With r2SCAN+rVV10, we obtain for RhRuBa₂Si₂ (space group P-4m2) a number of 3p electrons per silicon atom in filled states of 3.1 and an E_F-referenced center of mass of the occupied Si 3p partial DOS of -2.90 eV.

Calculations on Ga₃MnHf₄ (space group Pmm2) with DFT (r2SCAN) yield a number of 4p electrons per gallium atom in filled states of 2.5 and an E_F-referenced center of mass of the occupied Ga 4p partial DOS of -2.72 eV.

With DFT (r2SCAN), we obtain for Sn₂Sc₂Y₂O (space group I4/mmm) a resistivity × MFP, worst axis of 35.1 ×10⁻¹⁶ Ω m² and a transport spin polarization P_t of 41 %.

Calculations on Li2MnSiS4 (space group Pna21) with DFT (r2SCAN) yield an energy above the convex hull of 0.0 meV per atom, a cohesion energy of 4.07 eV atom⁻¹ and a crystallographic density D_x of 2.32 g/cm^3.

Calculations on W2Ni3Si (space group P63/mmc) with DFT (r2SCAN) yield a V_zz at the Si nucleus of -1.73 ×10²¹ V/m² and an asymmetry parameter of the electric field gradient at Si of 0.00.

Calculations on AgLuS₂ (space group I4₁/amd) with DFT (r2SCAN) yield a number of 4d electrons per silver atom in filled states of 9.9, an occupied Ag 4d band centre relative to the VBM of -3.85 eV, a number of 5d electrons per lutetium atom in filled states of 1.9, a number of 4f electrons per lutetium atom in filled states of 14, an occupied Lu 4f band centre relative to the VBM of -5.40 eV and a number of 3p electrons per sulfur atom in filled states of 4.8.

Calculations on Ta₃PaO₁₀ (space group Fddd) with DFT (r2SCAN) yield a number of 6d electrons per protactinium atom in filled states of 1.5, an occupied Pa 6d band centre relative to the VBM of -2.90 eV, a number of 5f electrons per protactinium atom in filled states of 1.6, an occupied Pa 5f band centre relative to the VBM of -1.48 eV, a number of 5d electrons per tantalum atom in filled states of 2.2 and an occupied Ta 5d band centre relative to the VBM of -3.84 eV.

With DFT (r2SCAN), we obtain for RuLa₅ (space group C2/m) a magnetic moment of 0.00 μ_B/atom.

With DFT (r2SCAN), we obtain for CuIr₄Sc₅ (space group P4/mmm) a heat of formation of -0.96 eV atom⁻¹.

Calculations on NiMoHf₂ (space group P4/mmm) with DFT (r2SCAN) yield a NN Hf–Ni separation of 2.80 Å and a NN Hf–Mo separation of 2.82 Å.

With DFT (r2SCAN), we obtain for Y2PtAs2 (space group P63mc) a NN Pt–As separation of 2.46 Å and a NN Y–As separation of 2.95 Å.

Calculations on PaInTl₂Te₄ (space group P2/m) with r2SCAN+rVV10 yield a Drude plasma energy ħΩ_p of 1.76 eV, an rms Fermi velocity ⟨v_F²⟩^(1/2) of 3.47 ×10⁵ m/s, a product of resistivity and mean free path of 58.6 ×10⁻¹⁶ Ω m², an ω_p,min of 0.90 eV, a highest plasma frequency ω_p in any direction of 2.52 eV and a resistivity × MFP along the best axis of 29.0 ×10⁻¹⁶ Ω m².

With r2SCAN+U, we obtain for CoCaSr₃O₆ (space group R-3c) a mean atoms-in-molecules (AIM) basin volume for Sr of 16.2 Å3, a mean atoms-in-molecules (AIM) basin volume for Ca of 11.7 Å3, a mean atoms-in-molecules (AIM) basin volume for Co of 7.0 Å3 and a mean atoms-in-molecules (AIM) basin volume for O of 13.9 Å3.

With DFT (r2SCAN), we obtain for LiYb(CN2)2 (space group Pbcn) a NN C–N separation of 1.22 Å, a NN Li–N separation of 2.22 Å and a NN Yb–N separation of 2.28 Å.

Calculations on ZnZr₂La (space group P4mm) with DFT (r2SCAN) yield a density of states at the Fermi level of 1.15 per eV per atom.

Calculations on olivine FeMgSiO₄ with r2SCAN+U shifted to the HSE06 gap yield an absorption threshold for vertical transitions at α = 1 μm⁻¹ of 5.30 eV, a calculated excess of the optical onset over the energy gap of 1.76 eV, an absorption threshold for vertical transitions at α = 10 μm⁻¹ of 5.98 eV, a direct absorption coefficient at 589 nm of 0.00 per μm and a η_max of an ideal 0.5 μm thick solar cell (direct transitions only) of 0.0 %.